DFT results

Crystal	Symmetry	System	Theory	Remark	Surface energy σ [J/m2]
rhombohedral Ti2W3Re2Os (11-23)	R-3m	-	DFT (r2SCAN)	-	3.65
orthorhombic (SF3)(BF4)	Pnma	(101)-oriented surface	r2SCAN+rVV10	-	0.13
hexagonal Mg3W2Mo3N10 (10-10)	P6_3/mmc	-	DFT (r2SCAN)	-	2.84
Zn2GeS2	Imm2	(110) surface	DFT (r2SCAN)	-	0.68
BeGeAs2	I-42d	(114) surface	r2SCAN+rVV10	may be polar	1.18
triclinic TlBaYSi3O9 (010)	P-1	-	DFT (r2SCAN)	-	0.32
langbeinite-type Cs2Ni2Mo3O12 (111)	-	-	r2SCAN+U	-	0.57
tetragonal BaPd2Al2 (001)	P4/nmm	-	DFT (r2SCAN)	-	0.85
Ti2V2AlC3 MAX phase (0001)	-	-	DFT (r2SCAN)	-	2.44
orthorhombic Ag2Hg (100)	Immm	-	r2SCAN+rVV10	-	1.03
HgCdIn2	P4/mmm	(112) surface	DFT (r2SCAN)	perhaps lowered by a distortion	0.34
chalcopyrite BeSnAs2 (111)	-	-	DFT (r2SCAN)	may be polar	0.93
tetragonal CaCoN (101)	P4_2/mmc	-	DFT (r2SCAN)	-	1.37
monoclinic Sr3La4O9 (201)	Cc	-	DFT (r2SCAN)	-	0.93
monoclinic Zn3Si2O7 (10-3)	P2_1	-	DFT (r2SCAN)	-	0.82
monoclinic In8Hf2O15 (111)	C2/c	-	DFT (r2SCAN)	-	0.58
cubic SbP (100)	Fm-3m	-	DFT (r2SCAN)	perhaps lowered by a distortion	0.28
TlPb4LaSe6	I41/amd	(102) surface	r2SCAN+rVV10	perhaps lowered by a distortion	0.43
monoclinic ZnAs6 (201)	Cm	-	DFT (r2SCAN)	-	0.37
tetragonal Rh2B (101)	P4_2/mnm	-	DFT (r2SCAN)	perhaps lowered by a distortion	1.86
Cs2SnI6 double perovskite (110)	-	-	DFT (r2SCAN)	-	0.09
LiGaGe6	P61	(12-31) surface	r2SCAN+rVV10	may be polar	0.96
cubic ThCoBi (100)	F-43m	no spin	DFT (r2SCAN)	-	1.06
monoclinic PbTa2O6 (010)	Pm	-	DFT (r2SCAN)	-	1.06
gadolinium aluminum garnet (Gd3Al5O12)	-	(100)-oriented surface	DFT (r2SCAN)	-	1.74
tetragonal Cu2BeSnTe4 (110)	I-4	-	r2SCAN+rVV10	may be polar	0.56
rhombohedral Li4Ga2Al (20-25)	R-3m	-	DFT (r2SCAN)	-	0.62
rhombohedral NiTi(BO3)2 (01-12)	R-3	-	r2SCAN+U	-	0.89
Ga2Al4O9	P-3c1	(0001) surface	DFT (r2SCAN)	-	1.52
monoclinic Cs3AsTe3 (22-1)	C2/c	-	r2SCAN+rVV10	-	0.30
tetragonal BeCP2 (102)	I-42d	-	r2SCAN+rVV10	-	1.54
monoclinic Cs6TlMnO6 (100)	P2_1/m	-	DFT (r2SCAN)	-	0.19